Calculations on BiLaS$_3$ (space group P2$_1$/m) (evaluated at temperature T = 600 K) with r2SCAN+rVV10 yield an a-axis lattice thermal conductivity of 0.79 W/m·K, a lattice thermal conductivity along the b axis of 1.4 W/m·K and a LTC along the c-axis of 1.1 W/m·K.
With r2SCAN, we obtain for RuAsTe (space group P2$_1$/c) (evaluated at temperature T = 300 K) a phononic part of the thermal conductivity of 19 W/m·K, a lattice thermal conductivity without isotope scattering of 20 W/m·K, a κ$_L$ at 100 nm grain size of 10 W/m·K, a lattice thermal diffusivity of 9.6 mm²/s, an isochoric volumetric heat capacity of 1.94 MJ/(m³ K) and a mode-heat-capacity-weighted average anharmonic linewidth as a percentage of frequency of 0.22.
With r2SCAN+U, we obtain for SnMn$_2$CaO$_6$ (space group R3) (evaluated at temperature T = 600 K) a phononic part of the thermal conductivity of 3.7 W/m·K, a lattice thermal conductivity without isotope scattering of 3.7 W/m·K, a κ$_L$ at 100 nm grain size of 2.8 W/m·K, a lattice thermal diffusivity of 1.1 mm²/s, an isochoric volumetric heat capacity of 3.33 MJ/(m³ K) and a mode-heat-capacity-weighted average anharmonic linewidth as a percentage of frequency of 3.8.
With r2SCAN, we obtain for AgYTe$_2$O$_8$ (space group I$\bar{4}$) (evaluated at temperature T = 600 K) a phononic part of the thermal conductivity of 1.4 W/m·K, a lattice thermal conductivity without isotope scattering of 1.4 W/m·K, a κ$_L$ at 100 nm grain size of 1.3 W/m·K, a lattice thermal diffusivity of 0.47 mm²/s, an isochoric volumetric heat capacity of 2.92 MJ/(m³ K) and a mode-heat-capacity-weighted average anharmonic linewidth as a percentage of frequency of 6.0.
Calculations on IrBa$_6$P$_2$Br$_3$ (space group C2/m) (evaluated at temperature T = 600 K) with r2SCAN+rVV10 yield a phononic part of the thermal conductivity of 0.72 W/m·K, a lattice thermal conductivity without isotope scattering of 0.72 W/m·K, a κ$_L$ at 100 nm grain size of 0.64 W/m·K, a lattice thermal diffusivity of 0.62 mm²/s, an isochoric volumetric heat capacity of 1.15 MJ/(m³ K) and a mode-heat-capacity-weighted average anharmonic linewidth as a percentage of frequency of 4.8.
Calculations on ordered GaTe$_{0.25}$Se$_{0.75}$ (space group P6$_3$mc) (evaluated at temperature T = 300 K) with r2SCAN+rVV10 yield an a-axis lattice thermal conductivity of 18 W/m·K, a lattice thermal conductivity along the b axis of 18 W/m·K and a LTC along the c-axis of 0.82 W/m·K.
Calculations on GaCrSe3 (space group Pnma) (at 600 K) with r2SCAN yield an a-axis lattice thermal conductivity of 2.5 W/m·K, a lattice thermal conductivity along the b axis of 8.8 W/m·K and a LTC along the c-axis of 2.8 W/m·K.
Calculations on GaMnLa$_3$Se$_7$ (space group P6$_3$) (evaluated at temperature T = 300 K) with r2SCAN+rVV10 yield an a-axis lattice thermal conductivity of 1.0 W/m·K, a lattice thermal conductivity along the b axis of 1.0 W/m·K and a LTC along the c-axis of 1.6 W/m·K.